First-principles data

Crystal & System & Functional & Remark & Lower bound on log10 of the ratio of the uptake rate on bare SiGe to that on Al2O3 at 500 °C & Lower bound on log10 of the ratio of the uptake rate on bare SiGe to that on Al2O3 at 600 °C & Upper bound on the difference in log10 uptake rate at 500 °C (bare SiGe minus Al2O3) & Upper bound on the difference in log10 uptake rate at 600 °C (bare SiGe minus Al2O3) \\
\hline
bare Si0.5Ge0.5(100), with buckled dimers (p(2×2)) versus amorphous Al2O3 with 7.2 OH per nm² & initial uptake of SiH2Cl2 with no inhibitor, precursor at 10 Pa & transition-state theory on HSE06-D3(BJ)//r2SCAN+rVV10 (no better than guessing on published processes) & r2SCAN+rVV10 missed its lab check on sticking probabilities; first steps on ideal surfaces, not a film's selectivity; one patch of a glass that a learned potential made; the limits are for a further step that takes 1 s or no time; the slab has a lower form; this approach missed its lab check on selectivity; uptake on Al2O3 may be too high; uptake on bare SiGe may be too low & -3.6 & -4.8 & -1.6 & -1.7 \\